Computed values

•Si≡C3 defect near the SiO2/4H-SiC(1-100) interface, 0.2 Å into the 4H-SiC from interface 1, total charge 0, reaction: Si• + H2 → Si-H + H
functional: HSE06
remark: one path at one site in one model; this method missed its lab check
energy of the reaction-path starting point relative to the neutral dangling bond and H2 at infinite separation: 0.03 eV
reaction energy ΔEr with non-interacting reactants and non-interacting products: 0.67 eV